Relaxed structures from a DFT study of interstitial O near the interface of Al2SiO5 on GaN(0001)

They can include metastable forms and reference structures, such as a clean host or a free molecule. Learned potentials proposed many of the starting structures, and made any amorphous part.

A periodic cell (Al30Ga75H4N75O77Si15, charge -2), relaxed in r2SCAN:
276
Lattice="11.4785 0 0 -0.4415 11.47 0 0.5053 -0.5656 23.5528" pbc="T T T"
N 0.957 10.137 0.033
N 3.536 0.921 0.052
N 0.412 1.676 0.075
N 2.625 3.963 0.13
N 11.115 4.754 0.057
N 8.015 5.575 0.131
N 10.249 7.851 0.085
N 7.174 8.642 0.115
N 9.335 10.874 0.102
N 1.826 7.084 0.332
Ga 8.4 0.711 0.533
Ga 5.325 1.506 0.528
Ga 7.51 3.746 0.562
Ga 4.43 4.539 0.588
Ga 6.628 6.846 0.638
Ga 3.594 7.531 0.61
Ga 5.766 9.851 0.587
Ga 2.77 10.535 0.587
Ga 2.195 2.2 0.698
Ga 10.618 3.011 0.667
Ga 1.376 5.327 0.701
Ga 9.825 6.036 0.658
Ga 0.556 8.335 0.71
Ga 8.905 9.077 0.738
Ga -0.362 11.377 0.711
N 8.434 0.691 2.512
N 5.359 1.458 2.506
N 7.56 3.748 2.535
N 2.259 2.189 2.631
N 10.642 2.98 2.617
N 4.474 4.512 2.572
N 9.789 6.056 2.618
N 6.691 6.818 2.603
N 3.646 7.584 2.632
N 5.803 9.903 2.557
N 2.724 10.621 2.566
N -0.38 11.395 2.639
N 1.382 5.255 2.685
N 0.489 8.383 2.677
N 8.905 9.112 2.662
Ga 6.68 0.199 3.185
Ga 3.607 0.925 3.2
Ga 8.871 2.473 3.185
Ga 5.794 3.244 3.17
Ga 2.718 3.993 3.218
Ga 11.102 4.768 3.241
Ga 8.013 5.537 3.191
Ga 4.927 6.293 3.211
Ga 1.853 7.075 3.159
Ga 7.116 8.608 3.204
Ga 4.051 9.357 3.212
Ga 9.324 10.904 3.231
Ga 0.492 1.711 3.251
Ga 10.232 7.836 3.268
Ga 0.968 10.138 3.258
N 6.706 0.196 5.149
N 8.904 2.472 5.144
N 5.82 3.24 5.133
N 3.616 0.945 5.164
N 0.519 1.708 5.203
N 2.735 3.99 5.181
N 11.112 4.765 5.191
N 8.027 5.534 5.153
N 4.939 6.293 5.168
N 1.851 7.079 5.165
N 10.238 7.842 5.214
N 7.137 8.608 5.166
N 4.056 9.378 5.175
N 0.973 10.151 5.208
N 9.349 10.903 5.183
Ga 11.556 -0.073 5.838
Ga 8.47 0.702 5.799
Ga 5.376 1.467 5.777
Ga 2.294 2.218 5.813
Ga 10.669 2.985 5.793
Ga 7.583 3.748 5.768
Ga 4.497 4.515 5.78
Ga 1.417 5.291 5.767
Ga 9.796 6.047 5.785
Ga 6.698 6.814 5.772
Ga 3.619 7.58 5.775
Ga 0.545 8.355 5.804
Ga 8.904 9.115 5.803
Ga 5.816 9.88 5.795
Ga 2.74 10.64 5.828
N 5.385 1.475 7.726
N 10.694 2.983 7.742
N 7.606 3.744 7.722
N 4.504 4.521 7.729
N 1.431 5.29 7.726
N 9.826 6.052 7.726
N 6.712 6.814 7.72
N 3.646 7.586 7.729
N 5.831 9.884 7.747
N 11.561 -0.076 7.803
N 8.502 0.7 7.752
N 2.301 2.215 7.782
N 0.565 8.383 7.764
N 8.927 9.113 7.758
N 2.747 10.642 7.788
Ga 6.721 0.21 8.338
Ga 11.15 4.77 8.339
Ga 8.051 5.546 8.308
Ga 10.279 7.839 8.348
Ga 3.644 0.946 8.408
Ga 0.524 1.713 8.399
Ga 8.94 2.487 8.38
Ga 5.828 3.262 8.352
Ga 2.746 4.022 8.373
Ga 4.947 6.3 8.372
Ga 1.885 7.078 8.351
Ga 7.156 8.593 8.361
Ga 4.069 9.352 8.408
Ga 9.353 10.879 8.433
Ga 0.991 10.158 8.457
N 8.085 5.558 10.23
N 6.739 0.236 10.259
N 8.969 2.499 10.342
N 5.838 3.281 10.29
N 2.746 4.027 10.338
N 11.171 4.758 10.284
N 4.957 6.283 10.319
N 1.903 7.083 10.275
N 10.326 7.823 10.283
N 7.157 8.581 10.298
N 3.665 0.952 10.372
N 0.523 1.711 10.363
N 4.081 9.345 10.359
N 9.337 10.861 10.418
N 1 10.201 10.461
Ga 9.848 6.05 10.838
Ga 5.444 1.484 10.917
Ga 2.306 2.232 10.885
Ga 7.613 3.806 10.852
Ga 1.433 5.331 10.905
Ga 6.728 6.789 10.882
Ga 0.599 8.35 10.918
Ga 5.86 9.897 10.882
Ga 8.467 0.718 10.957
Ga 10.722 3.02 10.992
Ga 4.517 4.534 10.997
Ga 3.652 7.559 11.036
Ga 8.929 9.015 11.002
Ga 11.519 -0.046 11.051
Ga 2.826 10.631 11.098
H 9.053 8.59 12.461
O 6.05 10.343 12.593
O 7.623 3.822 12.699
O 9.814 5.668 12.673
O 6.874 6.411 12.658
O 1.027 8.315 12.702
O 8.429 1.062 12.825
O 5.564 1.79 12.778
O 2.302 2.071 12.752
O 4.263 4.148 12.821
O 1.148 5.548 12.763
O 3.613 7.189 12.799
O 11.169 0.379 12.91
O 11.171 3.167 12.896
O 3.318 10.639 12.869
Al 7.207 2.248 13.42
Al 3.97 2.28 13.505
Al 11.174 4.858 13.476
Al 8.224 5.436 13.49
Al 0.684 1.788 13.567
Al 2.243 6.644 13.701
Al 9.585 0.129 13.853
O 8.216 10.04 13.956
Si 6.532 10.046 14.062
Si 0.647 8.854 14.172
Al 6.403 7.042 14.281
Si 4.318 4.789 14.384
O 10.58 8.935 14.438
Si 2.944 10.873 14.402
O 1.441 10.219 14.525
O 8.187 7.048 14.573
O 5.972 8.644 14.599
O 3.623 0.99 14.711
O 2.942 5.464 14.795
O 5.618 5.598 14.804
Al 8.938 8.61 14.826
O 8.789 4.529 14.872
O 4.303 3.246 14.997
O 1.253 7.528 14.995
O 6.624 -0.321 15.149
O 7.342 2.36 15.092
O 0.916 1.739 15.228
O 11.21 5.264 15.246
O 9.801 0.637 15.449
O 3.672 10.311 15.803
Si 9.775 4.794 16.055
Al 4.014 2.143 16.4
Al 0.288 6.676 16.351
O 8.684 9.181 16.403
Si 6.894 2.387 16.585
Al 5.311 10.966 16.634
Al 1.242 1.233 16.819
O 5.58 1.385 16.773
O 10.004 3.446 16.911
O 9.723 6.124 17.004
O 0.825 10.836 17.013
Al 9.503 0.913 17.06
O 11.363 8.162 17.203
O 2.949 1.028 17.256
O 6.67 3.801 17.267
O 1.593 5.957 17.33
Al 2.736 10.697 17.349
O 1.389 3.091 17.48
O 4.037 3.599 17.503
O 7.923 1.539 17.591
O 4.081 6.855 17.601
O 6.815 6.88 17.61
O 6.574 10.028 17.729
Al 2.496 4.428 17.819
Si 8.158 9.543 17.829
Si 0.483 9.47 17.866
O 11.096 1.287 18.032
Al 11.258 3.115 18.048
O 2.118 9.078 17.998
Al 2.501 7.324 18.148
Al 8.465 6.696 18.236
O 4.293 10.77 18.183
O 8.927 10.993 18.282
Al 5.469 4.023 18.534
Si 5.449 6.97 18.455
O 8.522 8.371 18.857
O 11.257 10.029 19.183
Al 5.491 10.074 19.244
Al 10.73 -0.049 19.357
Al 7.467 1.72 19.408
O 11.131 4.136 19.409
O 8.699 5.382 19.412
O 5.557 5.598 19.411
O 5.165 8.32 19.368
O 3.016 4.719 19.464
O 9.013 2.626 19.637
O 6.095 2.769 19.651
O 1.957 7.058 19.768
O 7.063 0.036 19.899
Si 9.581 4.182 19.921
Si 2.702 5.899 20.537
O 10.605 0.844 20.934
O 5.291 10.079 21.13
O 1.642 -0.387 21.306
O 1.31 2.625 21.337
O 11.319 5.947 21.314
O 4.011 6.553 21.28
O 2.905 9.078 21.297
O 7.505 1.82 21.404
O 4.492 2.724 21.449
O 6.291 7.5 21.445
O 9.283 7.48 21.377
O 7.969 9.933 21.379
Si 6.135 2.915 21.534
O 9.923 3.788 21.511
O 6.687 4.43 21.493
Al 5.68 5.852 21.477
Al 4.548 8.412 21.483
O 0.21 8.61 21.464
Si 6.679 10.883 21.509
Al 9.314 2.086 21.57
Al 0.296 4.31 21.695
O 2.076 4.899 21.669
Al 0.779 1.013 21.773
Al 2.914 3.315 21.823
Al 7.827 8.225 21.782
Si 1.487 9.558 21.798
Si 10.784 7.322 21.858
H 3.996 0.358 22.583
H 9.84 10.23 22.637
H 8.516 5.016 22.665
N 7.112 -0.333 23.309
N 6.241 2.702 23.442
N 9.387 1.909 23.468
N 5.425 5.724 23.512
N 4.574 8.719 23.486

A periodic cell (Al30Ga75H4N75O77Si15, charge +2), relaxed in r2SCAN:
276
Lattice="11.4785 0 0 -0.4415 11.47 0 0.5053 -0.5656 23.5528" pbc="T T T"
N 3.567 0.925 0.032
N 7.212 8.593 0.045
N 0.439 1.669 0.071
N 2.657 3.964 0.083
N 8.035 5.559 0.098
N 10.266 7.853 0.094
N 0.985 10.143 0.059
N 9.358 10.871 0.087
Ga 8.438 0.728 0.503
Ga 5.365 1.496 0.496
Ga 5.822 9.831 0.544
Ga 10.653 3.018 0.639
Ga 7.534 3.736 0.553
Ga 4.465 4.518 0.585
Ga 9.844 6.003 0.62
Ga 6.653 6.824 0.619
Ga 3.627 7.549 0.561
Ga 2.808 10.559 0.601
Ga 2.22 2.189 0.689
Ga 1.378 5.272 0.664
Ga 0.566 8.344 0.696
Ga 8.902 9.085 0.733
Ga -0.357 11.385 0.729
N 8.456 0.688 2.485
N 5.38 1.444 2.479
N 7.576 3.741 2.52
N 3.604 7.563 2.546
N 5.828 9.878 2.518
N 2.276 2.189 2.615
N 10.67 2.984 2.589
N 4.486 4.5 2.556
N 1.406 5.289 2.603
N 9.807 6.039 2.577
N 6.697 6.808 2.581
N 0.547 8.335 2.615
N 8.926 9.099 2.647
N 2.745 10.616 2.559
N -0.361 11.377 2.643
Ga 6.7 0.184 3.164
Ga 3.632 0.924 3.196
Ga 0.51 1.703 3.248
Ga 8.892 2.468 3.172
Ga 5.814 3.226 3.161
Ga 2.733 3.989 3.204
Ga 11.119 4.763 3.225
Ga 8.024 5.525 3.18
Ga 4.93 6.283 3.182
Ga 1.871 7.058 3.243
Ga 10.254 7.815 3.239
Ga 7.134 8.592 3.202
Ga 4.07 9.343 3.183
Ga 0.992 10.121 3.247
Ga 9.334 10.898 3.229
N 6.71 0.179 5.127
N 8.913 2.463 5.127
N 5.822 3.23 5.12
N 8.036 5.526 5.139
N 4.935 6.288 5.137
N 4.063 9.35 5.143
N 3.622 0.93 5.153
N 0.527 1.696 5.192
N 2.732 3.986 5.158
N 11.13 4.758 5.167
N 1.86 7.061 5.185
N 10.258 7.828 5.183
N 7.144 8.593 5.156
N 0.981 10.122 5.191
N 9.355 10.889 5.172
Ga 11.563 -0.087 5.83
Ga 8.471 0.691 5.79
Ga 5.382 1.455 5.774
Ga 2.299 2.206 5.812
Ga 10.674 2.975 5.789
Ga 7.586 3.737 5.763
Ga 4.499 4.507 5.775
Ga 1.42 5.27 5.798
Ga 9.803 6.038 5.78
Ga 6.696 6.802 5.769
Ga 3.633 7.571 5.801
Ga 0.545 8.344 5.83
Ga 8.912 9.101 5.794
Ga 5.817 9.868 5.79
Ga 2.748 10.62 5.823
N 8.497 0.683 7.736
N 5.382 1.459 7.718
N 10.694 2.971 7.734
N 7.599 3.729 7.713
N 4.5 4.506 7.723
N 1.432 5.269 7.74
N 9.828 6.034 7.721
N 6.702 6.794 7.718
N 3.643 7.563 7.742
N 8.928 9.088 7.747
N 5.822 9.862 7.742
N 11.566 -0.099 7.79
N 2.304 2.197 7.776
N 0.567 8.354 7.781
N 2.751 10.611 7.782
Ga 6.718 0.192 8.338
Ga 8.049 5.525 8.31
Ga 3.646 0.919 8.41
Ga 0.524 1.693 8.395
Ga 8.935 2.469 8.374
Ga 5.824 3.242 8.361
Ga 2.75 3.996 8.391
Ga 11.15 4.75 8.358
Ga 4.942 6.275 8.399
Ga 1.889 7.049 8.389
Ga 10.273 7.819 8.362
Ga 7.152 8.576 8.359
Ga 4.067 9.323 8.439
Ga 9.351 10.864 8.419
Ga 0.995 10.138 8.47
N 8.075 5.54 10.23
N 6.72 0.217 10.255
N 8.952 2.483 10.33
N 5.822 3.26 10.302
N 11.166 4.744 10.3
N 4.942 6.256 10.348
N 1.901 7.045 10.315
N 10.317 7.802 10.301
N 7.149 8.56 10.3
N 3.654 0.914 10.371
N 0.511 1.688 10.353
N 2.742 3.999 10.354
N 4.068 9.293 10.397
N 9.32 10.845 10.395
N 0.992 10.173 10.47
Ga 5.42 1.46 10.933
Ga 2.296 2.198 10.881
Ga 7.602 3.788 10.86
Ga 1.429 5.293 10.949
Ga 9.832 6.028 10.854
Ga 6.719 6.77 10.891
Ga 0.593 8.327 10.934
Ga 5.845 9.881 10.894
Ga 11.499 -0.071 11.04
Ga 8.447 0.704 10.952
Ga 10.703 2.996 10.982
Ga 4.503 4.504 11.029
Ga 8.912 9.017 10.989
Ga 3.638 7.511 11.12
Ga 2.816 10.602 11.127
H 9.046 8.616 12.464
O 6.037 10.352 12.596
O 2.275 2.051 12.743
O 7.593 3.815 12.707
O 9.788 5.654 12.688
O 6.834 6.385 12.669
O 1.035 8.25 12.715
O 8.389 1.06 12.815
O 5.508 1.794 12.795
O 1.169 5.457 12.837
O 11.127 0.35 12.888
O 11.123 3.141 12.877
O 4.188 4.149 12.882
O 3.594 7.028 12.891
O 3.312 10.58 12.897
Al 7.166 2.236 13.417
Al 0.644 1.76 13.513
Al 11.133 4.82 13.483
Al 8.194 5.423 13.507
Al 3.914 2.225 13.56
Al 2.18 6.596 13.781
Al 9.551 0.154 13.855
O 8.191 10.052 13.965
Si 6.5 10.063 14.075
Si 0.618 8.828 14.163
Al 6.363 7.054 14.269
Si 4.325 4.751 14.415
O 10.546 8.845 14.422
Si 2.905 10.846 14.422
O 1.398 10.192 14.516
O 8.14 7.045 14.584
O 5.939 8.656 14.601
O 3.527 0.957 14.733
O 5.556 5.632 14.849
Al 8.893 8.611 14.832
O 8.739 4.521 14.914
O 1.22 7.52 15.022
O 7.282 2.368 15.088
O 4.256 3.224 15.072
O 2.915 5.362 15.052
O 6.588 -0.297 15.157
O 0.833 1.713 15.171
O 11.168 5.292 15.236
O 9.76 0.709 15.44
O 3.64 10.325 15.845
Si 9.752 4.834 16.057
Al 0.09 6.807 16.345
O 8.629 9.198 16.402
Al 3.971 2.255 16.584
Si 6.861 2.432 16.583
Al 5.284 11.018 16.645
Al 1.23 1.2 16.722
O 5.535 1.45 16.826
Al 2.588 4.789 16.843
O 9.708 6.227 16.949
Al 9.542 1.114 17.04
O 10.038 3.546 17.001
O 0.848 10.863 16.972
O 1.499 3.38 17.092
O 6.626 3.872 17.215
O 11.273 8.318 17.169
O 2.892 1.108 17.349
O 1.465 6.106 17.264
Al 2.729 10.752 17.385
O 7.917 1.621 17.588
O 3.965 3.827 17.585
O 3.908 6.752 17.658
O 6.694 6.833 17.751
Si 8.178 9.642 17.829
O 6.576 10.09 17.767
Al 11.501 3.305 17.932
Si 0.472 9.55 17.88
O 11.23 1.441 17.98
O 2.108 9.14 18.058
O 9.424 -0.359 18.227
Al 8.413 6.757 18.211
Al 2.35 7.372 18.19
O 4.288 10.831 18.211
Al 5.497 4.075 18.529
Si 5.289 6.944 18.522
O 8.498 8.428 18.847
Al 5.477 10.086 19.238
O 11.299 10.165 19.201
Al 10.781 0.098 19.298
O 8.76 5.371 19.295
Al 7.514 1.744 19.418
O 11.271 4.185 19.428
O 0.875 7.287 19.421
O 4.998 8.328 19.373
O 5.309 5.575 19.504
O 9.111 2.62 19.6
O 6.143 2.814 19.61
Si 9.648 4.177 19.805
O 7.133 0.054 19.962
O 2.12 6.954 19.985
O 10.648 0.892 20.925
O 5.3 10.066 21.108
O 1.765 -0.341 21.323
O 1.366 2.571 21.3
O 2.295 4.727 21.282
O 9.393 7.234 21.333
O 2.824 8.937 21.339
O 7.582 1.949 21.37
O 4.556 2.59 21.413
O 10.002 3.913 21.429
O 6.315 7.455 21.363
O 7.998 9.801 21.352
Al 9.373 2.166 21.545
Si 6.177 2.922 21.512
Al 0.412 4.234 21.504
O 6.632 4.467 21.487
Al 5.589 5.852 21.465
O 3.946 6.667 21.455
Al 4.577 8.428 21.457
O 0.137 8.745 21.519
Si 6.74 10.789 21.493
O 0.446 6.136 21.572
Si 2.319 6.326 21.649
Al 7.908 8.083 21.693
Al 0.798 0.996 21.773
Al 3.001 3.196 21.788
Si 1.481 9.619 21.841
Si 10.867 7.364 21.902
H 4.025 0.364 22.564
H 8.521 5.003 22.631
H 9.871 10.226 22.621
N 7.165 -0.346 23.264
N 9.429 1.937 23.437
N 6.271 2.7 23.428
N 11.667 4.184 23.495
N 5.428 5.714 23.516
N 2.31 6.511 23.454
N 4.597 8.735 23.466

A periodic cell (Al30Ga75H4N75O77Si15, charge +2), relaxed in r2SCAN:
276
Lattice="11.4785 0 0 -0.4415 11.47 0 0.5053 -0.5656 23.5528" pbc="T T T"
N 3.559 0.926 0.024
N 0.46 1.667 0.035
N 0.949 10.114 0.039
N 2.667 3.965 0.106
N 8.028 5.561 0.11
N 10.248 7.846 0.095
N 7.192 8.606 0.053
N 9.337 10.88 0.097
Ga 8.426 0.738 0.505
Ga 5.35 1.508 0.499
Ga 5.789 9.835 0.54
Ga 10.674 3.029 0.609
Ga 7.537 3.739 0.561
Ga 4.467 4.519 0.589
Ga 1.393 5.311 0.63
Ga 9.833 6 0.628
Ga 6.648 6.826 0.626
Ga 3.611 7.543 0.559
Ga 2.781 10.557 0.576
Ga 2.223 2.2 0.688
Ga 0.553 8.325 0.723
Ga 8.886 9.092 0.743
Ga -0.37 11.397 0.718
N 8.443 0.693 2.483
N 5.37 1.451 2.476
N 7.57 3.741 2.524
N 3.602 7.568 2.544
N 5.807 9.884 2.508
N 2.731 10.615 2.536
N 2.271 2.192 2.613
N 10.672 2.987 2.567
N 4.486 4.504 2.559
N 1.403 5.295 2.591
N 9.8 6.04 2.582
N 6.689 6.812 2.583
N 0.53 8.339 2.634
N -0.369 11.385 2.631
N 8.914 9.103 2.651
Ga 6.688 0.189 3.162
Ga 3.622 0.925 3.19
Ga 0.506 1.711 3.243
Ga 8.895 2.473 3.165
Ga 5.809 3.229 3.168
Ga 2.726 3.997 3.198
Ga 11.123 4.766 3.215
Ga 8.017 5.527 3.182
Ga 4.923 6.288 3.187
Ga 1.866 7.058 3.24
Ga 10.239 7.816 3.247
Ga 7.118 8.596 3.2
Ga 4.054 9.345 3.183
Ga 0.98 10.127 3.243
Ga 9.325 10.905 3.222
N 6.703 0.183 5.125
N 3.616 0.933 5.148
N 8.911 2.467 5.123
N 5.815 3.231 5.124
N 8.025 5.526 5.138
N 4.927 6.291 5.141
N 4.055 9.353 5.14
N 0.522 1.702 5.187
N 2.727 3.989 5.157
N 11.128 4.759 5.16
N 1.856 7.063 5.183
N 10.246 7.83 5.186
N 7.132 8.596 5.15
N 0.975 10.13 5.185
N 9.347 10.896 5.163
Ga 11.553 -0.079 5.822
Ga 8.465 0.696 5.789
Ga 5.375 1.456 5.779
Ga 2.294 2.211 5.813
Ga 10.67 2.98 5.791
Ga 7.581 3.737 5.765
Ga 4.492 4.51 5.78
Ga 1.415 5.273 5.8
Ga 9.796 6.034 5.772
Ga 6.689 6.805 5.771
Ga 3.626 7.573 5.804
Ga 0.539 8.347 5.819
Ga 8.899 9.109 5.785
Ga 5.81 9.871 5.79
Ga 2.743 10.625 5.818
N 8.492 0.685 7.739
N 5.378 1.459 7.726
N 10.69 2.975 7.737
N 7.593 3.725 7.715
N 4.495 4.508 7.729
N 1.43 5.275 7.745
N 9.818 6.024 7.707
N 6.695 6.794 7.719
N 3.637 7.564 7.747
N 8.914 9.098 7.731
N 5.82 9.864 7.741
N 11.557 -0.089 7.778
N 2.301 2.202 7.782
N 0.559 8.359 7.768
N 2.754 10.617 7.773
Ga 6.716 0.189 8.344
Ga 8.042 5.522 8.309
Ga 10.253 7.817 8.323
Ga 3.64 0.92 8.416
Ga 0.519 1.696 8.4
Ga 8.933 2.469 8.381
Ga 5.818 3.244 8.368
Ga 2.747 4.003 8.404
Ga 11.147 4.754 8.362
Ga 4.937 6.275 8.408
Ga 1.88 7.058 8.392
Ga 7.149 8.575 8.364
Ga 4.068 9.326 8.436
Ga 0.992 10.15 8.441
Ga 9.35 10.863 8.421
N 8.065 5.53 10.228
N 10.282 7.795 10.239
N 6.723 0.21 10.265
N 8.953 2.479 10.339
N 5.815 3.261 10.312
N 11.17 4.751 10.306
N 1.883 7.069 10.329
N 7.152 8.554 10.303
N 3.651 0.912 10.385
N 0.507 1.691 10.359
N 2.74 4.011 10.372
N 4.932 6.255 10.361
N 4.078 9.296 10.391
N 0.996 10.192 10.417
N 9.328 10.839 10.399
Ga 9.823 6.035 10.84
Ga 5.422 1.458 10.928
Ga 2.291 2.205 10.888
Ga 7.599 3.782 10.867
Ga 6.715 6.766 10.896
Ga 0.541 8.354 10.856
Ga 5.852 9.873 10.907
Ga 11.509 -0.074 11.047
Ga 8.456 0.693 10.955
Ga 10.705 3.004 10.993
Ga 1.427 5.313 10.97
Ga 8.919 9.003 10.996
Ga 4.501 4.504 11.064
Ga 3.628 7.521 11.12
Ga 2.805 10.587 11.114
H 9.102 8.604 12.468
O 0.513 8.474 12.639
O 6.132 10.295 12.614
O 2.274 2.054 12.747
O 7.591 3.785 12.717
O 9.779 5.651 12.668
O 6.832 6.358 12.671
O 8.399 1.024 12.826
O 5.52 1.752 12.795
O 11.144 0.353 12.908
O 11.138 3.16 12.887
O 4.199 4.126 12.926
O 1.191 5.482 12.862
O 3.557 7.056 12.885
O 3.254 10.399 12.894
Al 7.175 2.204 13.422
Al 0.652 1.778 13.534
Al 11.132 4.851 13.485
Al 8.202 5.389 13.511
Al 3.921 2.161 13.561
Al 9.568 0.142 13.864
Al 2.326 6.416 13.897
O 8.296 9.982 14.023
Si 6.578 10.004 14.097
Si 0.606 8.764 14.172
Al 6.367 7.007 14.278
Si 2.853 10.756 14.405
Si 4.388 4.646 14.493
O 1.309 10.171 14.543
O 8.131 6.99 14.601
O 5.98 8.616 14.63
O 3.5 0.858 14.659
O 8.81 4.492 14.897
O 5.615 5.558 14.868
O 1.442 7.556 14.923
O 10.669 8.353 14.891
Al 8.917 8.511 14.931
O 7.341 2.319 15.093
O 4.349 3.104 15.079
O 2.995 5.26 15.14
O 6.648 -0.351 15.172
O 0.845 1.762 15.202
O 11.179 5.38 15.21
O 9.811 0.664 15.455
O 3.616 10.266 15.84
Si 9.791 4.896 16.051
Al 11.509 7.009 16.202
O 8.638 9.184 16.463
Al 4.043 2.266 16.643
Si 6.913 2.401 16.585
Al 5.299 10.982 16.631
Al 1.259 1.244 16.749
O 5.588 1.409 16.834
O 9.683 6.3 16.913
O 10.075 3.637 17.028
O 0.875 10.868 17.018
Al 9.566 1.053 17.05
Al 2.573 4.841 17.134
O 1.436 6.27 17.125
O 1.523 3.378 17.195
O 6.678 3.844 17.206
O 2.933 1.109 17.325
O 11.323 8.293 17.421
Al 2.738 10.753 17.373
O 4.034 6.874 17.511
O 7.967 1.604 17.606
O 4.05 3.804 17.583
O 6.756 6.889 17.737
O 6.591 10.078 17.804
Si 8.191 9.628 17.891
O 11.226 1.455 17.986
Al 11.493 3.332 17.975
Al 2.452 7.414 18.013
Si 0.497 9.595 17.984
Al 8.46 6.776 18.219
O 2.122 9.15 18.193
O 4.293 10.811 18.191
O 9.443 -0.372 18.278
Al 5.562 4.078 18.528
Si 5.344 6.972 18.483
O 8.528 8.431 18.916
O 2.579 5.187 19.097
Al 5.47 10.097 19.244
Al 10.788 0.157 19.329
O 8.773 5.37 19.279
O 11.358 10.266 19.287
Al 7.546 1.735 19.437
O 5.002 8.324 19.401
O 11.283 4.212 19.475
O 5.363 5.601 19.454
O 9.151 2.615 19.617
O 6.19 2.816 19.612
O 2.288 6.446 19.591
Si 9.651 4.19 19.828
O 7.064 0.059 19.984
O 10.724 0.92 20.954
O 5.218 10.056 21.115
O 1.891 -0.44 21.338
O 1.447 2.587 21.268
O 2.389 8.354 21.322
O 7.929 9.798 21.344
O 7.616 1.945 21.373
O 4.581 2.756 21.394
O 10.001 3.943 21.45
O 0.451 6.32 21.409
O 4.001 6.637 21.439
O 9.322 7.156 21.36
O 6.336 7.427 21.358
Al 4.695 8.333 21.426
Si 6.222 2.953 21.511
Al 0.437 4.31 21.491
O 6.728 4.483 21.469
O 2.225 4.848 21.507
Al 5.621 5.813 21.47
O 11.329 8.878 21.542
Si 6.679 10.791 21.511
Al 9.414 2.182 21.566
Si 2.318 6.536 21.608
Al 0.926 0.979 21.732
Al 7.9 8.086 21.709
Al 3.014 3.309 21.8
Si 1.322 9.505 21.844
Si 10.786 7.393 21.909
H 4.006 0.368 22.556
H 8.514 5.006 22.643
H 9.869 10.229 22.632
N 7.136 -0.341 23.266
N 9.435 1.943 23.447
N 6.279 2.705 23.418
N 4.563 8.731 23.405
N 11.667 4.216 23.477
N 5.429 5.712 23.508
N 2.307 6.549 23.478
